First-principles data

copper (Cu) (Fm-3m), freestanding 1.07-nm-thick (100)-oriented thin film, slab of 6 atomic layers, ordered H adlayer (7.8 atoms/nm²) on the top surface, 300 K, transport along [011] by PBEsol on rescaled r2SCAN geometries (remark: not checked against measurements) → ballistic conductance per width (Fermi level shifted by -0.2 eV) 9.87 G₀/nm, ballistic conductance per width (Fermi level shifted by -0.1 eV) 9.78 G₀/nm, ballistic conductance per width (Fermi level shifted by +0.1 eV) 11.5 G₀/nm, ballistic conductance per width (Fermi level shifted by +0.2 eV) 11.3 G₀/nm
Pca2₁ HfO<sub>2</sub> with 18.8% Ce on the cation sites, σ = 0, Hf<sub>26</sub>Ce<sub>6</sub>O<sub>64</sub> SQS (one configuration), homogeneous P reversal through Pbcm, O anions traversing the metal planes by HSE06 on r2SCAN+rVV10 geometries → calculated band gap (at the transition state) 3.52 eV